{"compound": "Bi2ScO4Br", "space_group": "P4/mmm", "method": "r2SCAN", "computed band gap [eV]": 2.06}